{"formula": "Pt-Au compound Pt8Au", "sg": "Immm, No. 71", "xc": "r2SCAN meta-GGA", "average volume of platinum atoms by Bader partitioning [Å³]": 15.5, "average volume of gold atoms by Bader partitioning [Å³]": 15.4}
{"formula": "FeV(PO4)2", "sg": "P1", "xc": "r²SCAN+U", "average volume of iron atoms by Bader partitioning [Å³]": 9.8, "average volume of vanadium atoms by Bader partitioning [Å³]": 7.1, "average volume of phosphorus atoms by Bader partitioning [Å³]": 2.8, "average volume of oxygen atoms by Bader partitioning [Å³]": 15.0}
{"formula": "C15H17NO2S", "sg": "P-1, No. 2", "xc": "r²SCAN+rVV10", "average volume of carbon atoms by Bader partitioning [Å³]": 10.6, "average volume of hydrogen atoms by Bader partitioning [Å³]": 6.6, "average volume of oxygen atoms by Bader partitioning [Å³]": 18.0, "average volume of nitrogen atoms by Bader partitioning [Å³]": 13.3, "average volume of sulfur atoms by Bader partitioning [Å³]": 5.7}
{"formula": "Rb3Ge2Br7", "sg": "P21/c, No. 14", "xc": "r²SCAN+rVV10", "average volume of rubidium atoms by Bader partitioning [Å³]": 27.9, "average volume of germanium atoms by Bader partitioning [Å³]": 20.4, "average volume of bromine atoms by Bader partitioning [Å³]": 39.1}